First-principles data

| Formula | Symmetry | Method | Distance between the nearest arsenic and oxygen atoms [angstrom] | Distance between the nearest yttrium and oxygen atoms [angstrom] |
|---|---|---|---|---|
| YAsO3 | P21/m | r²SCAN | 1.76 | 2.37 |